When Sr₂IrPt₃Ga₄ in P4̄m2, No. 115 is calculated with BLYP, the density of electronic states g(E) within roughly 0.4 eV on either side of the Fermi level is 0.426 states/eV per atom.